- unsupported 6-cation-layer (100) slab cleaved from ferroelectric o-HfO2 (Pca21), polar axis c, 1×2 cell, bare, doped with 1 Be for Hf and 1 O vacancy per 51 Å² cell, dopants in the outermost cation layer: LDA on r2SCAN+rVV10 geometries (remark: the same calculation in r2SCAN+rVV10 missed its lab check; the doped film is only metastable; the doped film is only metastable with the dopants in the middle; includes a rearrangement of a face with the dopants in the middle) E_seg(Be) vs. slab center, negative means segregation is favored -1.897 eV per Be